Calculated properties

## Y4Ti3O12 in R-3, no. 148
LAK results
remark: doubtful: it includes the strain energy of another functional's geometry
formation energy: -3.69 eV/atom

## Pt2CoPdNi4Si4 in Amm2, +0.5% biaxial strain in the (001) plane
HSE results
volume: 12.2 Å³/atom